Compound & Symmetry & System & Method & Result \\
\hline
ε-molybdenum(VI) oxide & - & +3% shear strain between [100] and [010] & rev-vdW-DF2 & median optical excitation energy 5.178 eV; total energy per atom referenced to zero strain 2.344 meV/atom; τ$_{shear}$ 1.955 GPa \\
LiO$_{2}$I & C2/c, no. 15 & - & PBEsol & median optical excitation energy 3.475 eV \\
Ag3PO4 & P-43n & +1.6% uniaxial strain along [001], other dimensions held & r²SCAN & median optical excitation energy 8.187 eV; total energy per atom referenced to zero strain 0.954 meV/atom; uniaxial stress (tension positive) 1.813 GPa \\
calcium hydride (CaH$_{2}$) & Fm$\bar{3}$m, no. 225 & - & r2SCAN+D3(BJ) & median optical excitation energy 6.790 eV; total energy with respect to the P63/mmc structure -21.90 meV/atom \\
post-perovskite magnesium metagermanate & - & - & optB86b-vdW & median optical excitation energy 10.54 eV \\
CaBi$_{2}$TiO$_{6}$ & R3, no. 146 & - & G0W0+BSE & median optical excitation energy 6.029 eV \\
AgAlGeS4 & P1 & - & HSE06 & median optical excitation energy 6.876 eV \\
NaSeO$_{4}$ & P$\bar{1}$, no. 2 & - & r²SCAN & median optical excitation energy 9.768 eV \\